Simulation summary

formula, functional, remark, thermochemical threshold energy at 0 K [eV]
gas-phase dissociative electron attachment e⁻ + GeHMe2Cl → GeHMe2 + Cl⁻, ωB97M-V//ωB97X-D3(BJ), not checked against measurements, 0.80
"dissociative electron ionisation of an isolated NiCl(OH) molecule giving neutral Ni(OH), Cl⁺ and 2 outgoing electrons", PBE0-D3(BJ)//ωB97X-D3(BJ), not checked against measurements, 17.23
AlH3⁻ formation from gaseous AlH3(CO) by electron-induced dipolar dissociation with loss of CO⁺, PBE0-D3(BJ)//ωB97X-D3(BJ), not checked against measurements, 14.01
"dissociative electron ionisation of an isolated SiF(OH)3 molecule giving neutral Si(OH)3, F⁺ and 2 outgoing electrons", r²SCAN-D4//ωB97X-D3(BJ), not checked against measurements, 24.37
the gas-phase dissociative electron attachment e⁻ + NbF5(C2H4) → NbF4(C2H4) + F⁻, r²SCAN-D4//ωB97X-D3(BJ), not checked against measurements, 1.91
gas-phase dissociative electron attachment e⁻ + Al(allyl)Me2 → AlMe2 + allyl⁻, PBE0-D3(BJ)//ωB97X-D3(BJ), not checked against measurements, 2.39
gas-phase dissociative ionization e⁻ + TiCpMe2 → TiCpMe + CH3⁺ + 2 e⁻, PBE0-D3(BJ)//ωB97X-D3(BJ), not checked against measurements, 12.42
gas-phase EI fragmentation pathway Zr(SH)3 + e⁻ → [Zr(SH)2]⁺ + SH + 2e⁻, PBE0-D3(BJ)//ωB97X-D3(BJ), not checked against measurements, 10.74